{"formula": "tetragonal RhZn2Ga", "sg": "P4/mmm, tetragonal", "case": "Co_Rh center, 1 of 8 replaced", "xc": "r²SCAN", "DOS within ~0.4 eV of E_F [states/eV per atom]": 0.398}
{"formula": "tetragonal VNbO4", "sg": "I-4m2, tetragonal", "case": "Sn_Nb center, Sn doping level: 11.1%", "xc": "DFT-LDA", "DOS within ~0.4 eV of E_F [states/eV per atom]": 0.518, "spin polarization near the Fermi level [%]": 88.38, "total magnetization of the cell [μ_B]": 16.06, "largest local magnetic moment (spin contribution) [μ_B]": 1.653}
{"formula": "orthorhombic Ta5Ti3C8", "sg": "C222, orthorhombic", "case": "Ti_Ta (q = 0) center (site 2 of 4), simulation box of 32 atoms", "xc": "HSE", "DOS within ~0.4 eV of E_F [states/eV per atom]": 0.237}
{"formula": "CaPdAlSi2", "sg": "I-4m2", "case": "As substituting for Si, 1 in 18", "xc": "r2SCAN+SOC", "DOS within ~0.4 eV of E_F [states/eV per atom]": 0.205}